Simulation summary

| formula | theory | remark | BDE_298 [kJ/mol] |
|---|---|---|---|
| gas-phase reaction Cu(MeCp)2 → Cu(MeCp) + MeCp | ωB97M(2)//PBE0-D3(BJ) | not checked against measurements | 219.1 |